Computed values

hydroxylated α-Al2O3(0001), with 15.3 bridging OH per nm², F atom (bonded to Si; accepting 2 H bonds from O; one of 4 alike) of intact adsorbed SiF4, coverage 0.73 per nm²; PBEsol ΔSCF on r2SCAN+rVV10 geometries (remark: not checked against measurements; a bond of the surface opens); ΔBE(F 1s) vs. F bonded to Si in SiF4(g): -4.32 eV
amorphous SiO2 after drying, with 1.4 free OH/nm² and exposed, strained Si centers, F atom (in F5W; bonded to W; one of 5 alike) of reacted WF6 (split into F5W (on O) and F (on Si)), areal coverage of 0.69 per square nanometer; r2SCAN ΔSCF on r2SCAN+rVV10 geometries (remark: not checked against measurements; one small patch, and a learned potential made the glass; the surface is metastable, as it has a lower form; other products may be lower; less sure, as electrons probably drifted into a level that the hole pulls down); ΔBE(F 1s) vs. F bonded to W in WF6(g): -1.38 eV; electronic relaxation part of the fluorine 1s XPS shift, referenced to F attached to W in WF6 vapour: -0.91 eV
Mo(110), with half a layer of O in threefold hollows (2×1), F atom (bonded to 3 Mo of the surface) of adsorbed atomic F, coverage 0.89 per nm²; PBEsol ΔSCF on r2SCAN+rVV10 geometries (remark: not checked against measurements); F 1s binding energy shift relative to F bonded to H in gas-phase HF (work function of the adsorbate-free surface added): -4.71 eV
bixbyite In2O3, complex formed by substitutional Si on the In site and substitutional F on the O site (Si_In–F_O), charge +2, on the In site with 6 O at 2.13 to 2.23 Å, atom: F with 3 In at 2.16 to 2.23 Å, 4 O at 2.64 to 2.79 Å and 1 Si at 2.80 Å, part of the defect; PBEsol ΔSCF on r2SCAN geometries (remark: such values missed their lab check, which had only other elements); F 1s core-level binding energy shift relative to substitutional F on the O site in charge state +1: 0.09 eV
hexagonal La2O3 (P-3m1), F on O's site next to a vacancy of La, charge -2, on the O site with 4 La at 2.37 to 2.45 Å, atom: F with 3 La at 2.47 to 2.50 Å and 3 O at 2.81 to 3.07 Å, part of the defect; HSE06 ΔSCF on r2SCAN geometries (remark: such values missed their lab check, which had only other elements); F 1s core-level binding energy shift relative to substitutional F on the O site in charge state +1: -0.85 eV
sinoite (Si2N2O), complex formed by substitutional P on the Si site and substitutional F on the O site (P_Si–F_O), charge -2, atom: F with 1 Si at 1.59 Å, part of the defect; HSE06 ΔSCF on r2SCAN geometries (remark: such values missed their lab check, which had only other elements); F 1s core-level binding energy shift relative to substitutional F on the O site in charge state +1: -4.26 eV
bare (100)-oriented germanium surface with asymmetric dimers in a primitive (2×2) pattern, F atom (bonded to Ge of the surface; one of 2 alike) of reacted F2 (split into 2 × F (on Ge)), areal coverage of 0.78 per square nanometer; HSE06 ΔSCF on r2SCAN+rVV10 geometries (remark: not checked against measurements; other products may be lower); ΔE_B(F 1s) relative to F-bound F in F2 gas: -8.12 eV
c-Si, complex formed by a F interstitial and substitutional Ge (F_i–Ge_Si), charge -1, atom: F with 1 Si at 1.88 Å, part of the defect; HSE06 ΔSCF on r2SCAN geometries (remark: such values missed their lab check, which had only other elements; one k-point can split like atoms by about 0.3 eV); F 1s XPS chemical shift vs. interstitial F (q = +1): -4.67 eV
clean RuAl(110) surface, F atom (bonded to Si) of intact adsorbed SiF4, areal coverage of 1.00 per square nanometer; RPBE ΔSCF on r2SCAN+rVV10 geometries (remark: not checked against measurements; partly dissociated, with a bond stretched by over 18%; at best metastable, as a reacted form is lower); F 1s binding energy shift relative to F bonded to Si in gas-phase SiF4 (work function of the adsorbate-free surface added): -4.27 eV
bare (-111) surface of monoclinic HfO2, F atom (in F5Mo; bonded to Mo; one of 3 alike) of reacted MoF6 (split into F5Mo (on Hf and O) and F (on Hf)), areal coverage of 0.76 per square nanometer; HSE06 ΔSCF on r2SCAN+rVV10 geometries (remark: not checked against measurements; other products may be lower; less sure, as electrons probably drifted into a level that the hole pulls down); ΔBE(F 1s) vs. F bonded to Mo in MoF6(g): -2.80 eV
rutile SnO2 (P42/mnm), F on O's site next to N on O's site, charge 0, atom: F with 3 Sn at 2.11 to 2.27 Å and 1 N at 2.68 Å, part of the defect; PBEsol ΔSCF on r2SCAN geometries (remark: such values missed their lab check, which had only other elements); F 1s core-level binding energy shift relative to substitutional F on the O site in charge state +1: -0.67 eV
wurtzite GaN, complex formed by a F interstitial and substitutional P on the N site (F_i–P_N), charge +1, atom: F with 1 P at 1.68 Å and 1 Ga at 1.94 Å, part of the defect; r2SCAN ΔSCF (remark: such values missed their lab check, which had only other elements); F 1s core-level binding energy shift relative to substitutional F on the N site in charge state +2: -0.10 eV; initial-state contribution to the F 1s core-level shift relative to substitutional F on the N site in charge state +2: -0.37 eV; F 1s XPS shift due to final-state effects (referenced to fluorine substituting for nitrogen in the +2 charge state): 0.27 eV
pristine tungsten (110) substrate, F atom (bonded to 2 W of the surface) of reacted SiF4 (split into F3Si (on W) and F (on W)), areal coverage of 0.88 per square nanometer; r2SCAN ΔSCF on r2SCAN+rVV10 geometries (remark: not checked against measurements; other products may be lower); F 1s binding energy shift relative to F bonded to Si in gas-phase SiF4 (work function of the adsorbate-free surface added): -5.47 eV; initial-state part of BE(F 1s) + Φ(adsorbate-free surface) − BE(1s of Si-bonded F in SiF4 gas): -0.67 eV; screening term in ΔE_B(F 1s) relative to Si-bound F in SiF4(g), with the adsorbate-free work function φ added to the Fermi-referenced E_B: -4.80 eV
bare C54-TiSi2(001), F atom (in F3S; bonded to S; F-S 1.73 Å) of reacted SF6 (split into F3S (on Si) and 3 × F (on Ti)), coverage 0.64 per nm²; r2SCAN ΔSCF on r2SCAN+rVV10 geometries (remark: not checked against measurements; the thin slab distorts; the surface is metastable, as it has a lower form; other products may be lower; a charge-transfer final state, so the main line may lie higher); F 1s binding energy shift relative to F bonded to S in gas-phase SF6 (work function of the adsorbate-free surface added): -7.56 eV; screening term in ΔE_B(F 1s) relative to S-bound F in SF6(g), with the adsorbate-free work function φ added to the Fermi-referenced E_B: -3.74 eV
pristine am-InGaZnO4 surface, F atom (bonded to C; F-C 1.34 Å; one of 3 alike) of intact adsorbed hexafluoroacetylacetone (enol), areal coverage of 0.86 per square nanometer; HSE06 ΔSCF on r2SCAN+rVV10 geometries (remark: not checked against measurements; one small patch, and a learned potential made the glass; at best metastable, as a reacted form is lower; a bond of the surface opens); F 1s binding energy minus that of F bonded to C in gaseous hexafluoroacetylacetone at 1.34 Å from its non-hydrogen neighbor: -1.02 eV
bare Ru(0001), F atom (bonded to W; F-W 1.88 Å) of intact adsorbed WF6, coverage 0.99 per nm²; RPBE ΔSCF on r2SCAN+rVV10 geometries (remark: not checked against measurements); F 1s binding energy shift relative to F bonded to W in gas-phase WF6 (work function of the adsorbate-free surface added): -4.86 eV
hydroxylated MgO(111) substrate with 13.1 × 10¹⁴ bridging OH groups/cm², F atom (in C2F3O2; bonded to C; accepting an H bond from O; one of 3 alike) of the adsorbed product of the step OH* + CF3COOH → O2CCF3* + H2O, areal coverage of 1.09 per square nanometer; r2SCAN ΔSCF on r2SCAN+rVV10 geometries (remark: not checked against measurements; the product may have lower forms); ΔBE(F 1s) vs. F bonded to C in CF3COOH(g): -2.77 eV; F 1s binding-energy shift excluding final-state relaxation, relative to F bound to C in gaseous CF3COOH: -1.62 eV; electronic relaxation part of the fluorine 1s XPS shift, referenced to F attached to C in CF3COOH vapour: -1.15 eV
adsorbate-free (111) surface of CoSi2 with Si/Co/Si as its top three atomic layers, F atom (bonded to Si of the surface) of reacted hexafluorobutadiene (split into C4F5 (on Co and Si) and F (on Si)), areal coverage of 0.91 per square nanometer; RPBE ΔSCF on r2SCAN+rVV10 geometries (remark: not checked against measurements; other products may be lower); ΔE_B(F 1s) vs. C4F6(g) (F bound to C, 1.35 Å from its heavy neighbor) after adding the work function Φ of the adsorbate-free surface: -3.96 eV
pristine cobalt (0001) substrate, F atom (bonded to C; one of 6 alike) of intact adsorbed hexafluorobutadiene, areal coverage of 1.19 per square nanometer; r2SCAN ΔSCF on r2SCAN+rVV10 geometries (remark: not checked against measurements); ΔE_B(F 1s) vs. C4F6(g) (F bound to C, 1.35 Å from its heavy neighbor) after adding the work function Φ of the adsorbate-free surface: -2.64 eV; initial-state part of the F 1s shift (relative to F bonded to C in gaseous C4F6, 1.35 Å from its heavy neighbour, after adding the adsorbate-free surface's work function): 0.21 eV; final-state (screening) part of the F 1s shift (relative to F bonded to C in gaseous C4F6, 1.35 Å from its heavy neighbour, after adding the adsorbate-free surface's work function): -2.85 eV
4H-SiC(0001), with one OH on each top Si atom, F atom (bonded to B) of intact adsorbed BF3, coverage 1.02 per nm²; HSE06 ΔSCF on r2SCAN+rVV10 geometries (remark: not checked against measurements; an idealized termination); ΔBE(F 1s) vs. F bonded to B in BF3(g): -3.85 eV
beta-Ga2O3 (C2/m, No. 12), complex formed by substitutional N on the O site and substitutional F on the O site (N_O–F_O), charge 0, on the O site with 3 Ga at 1.84 to 1.94 Å and the O site with 4 Ga at 1.87 to 2.07 Å, atom: F with 3 Ga at 1.88 to 2.25 Å, part of the defect; PBEsol ΔSCF on r2SCAN geometries (remark: such values missed their lab check, which had only other elements); F 1s core-level binding energy shift relative to substitutional F on the O site in charge state +1: -0.68 eV
TiN(111), with a full layer of O in the places of the next N, and H on one O in three, F atom (in HF, which has no bond to the surface; bonded to H; donating an H bond to O) of reacted ClF3 (split into Cl (on Ti), 2 × F (on Ti) and HF (with H from the slab, with no bond to the surface)), coverage 1.08 per nm²; r2SCAN ΔSCF on r2SCAN+rVV10 geometries (remark: not checked against measurements; an idealized termination; other products may be lower); F 1s binding energy shift relative to the average over inequivalent F atoms bonded to Cl in gas-phase ClF3, with the adsorbate-free surface's work function added: -4.13 eV; initial-state part of the F 1s shift (relative to F bonded to Cl in gaseous ClF3, the mean over its unlike such atoms, after adding the adsorbate-free surface's work function): -4.10 eV; final-state (screening) part of the F 1s shift (relative to F bonded to Cl in gaseous ClF3, the mean over its unlike such atoms, after adding the adsorbate-free surface's work function): -0.03 eV
zincite (ZnO), complex formed by substitutional Sn on the Zn site and substitutional F on the O site (Sn_Zn–F_O), charge +1, atom: F with 3 Zn at 2.06 Å and 2 O at 2.64 to 2.65 Å, part of the defect; PBEsol ΔSCF on r2SCAN geometries (remark: such values missed their lab check, which had only other elements); F 1s core-level binding energy shift relative to substitutional F on the O site in charge state +1: -0.70 eV
clean AlN(10-10) surface, F atom (in F3Si; bonded to Si; one of 2 alike) of reacted SiF4 (split into F3Si (on Al and N) and F (on Al)), areal coverage of 1.08 per square nanometer; r2SCAN ΔSCF on r2SCAN+rVV10 geometries (remark: not checked against measurements; other products may be lower); ΔBE(F 1s) vs. F bonded to Si in SiF4(g): -2.43 eV; F 1s binding-energy shift excluding final-state relaxation, relative to F bound to Si in gaseous SiF4: -0.81 eV; electronic relaxation part of the fluorine 1s XPS shift, referenced to F attached to Si in SiF4 vapour: -1.62 eV